First-principles data

DFT-r2SCAN run on SrHfV2O8 (C2/m), +1.5% uniaxial strain along [001] finished: V/N = 15.4 A^3/atom
BEEF-vdW run on Al5Cu3 (P-6m2) finished: V/N = 14.5 A^3/atom
DFT-HSE06 run on LaCaNaH6 (P3) finished: V/N = 12.7 A^3/atom
PET-OMAD-S (machine-learned potential) run on In2NP (P3m1), at 0.5 GPa finished: V/N = 20.0 A^3/atom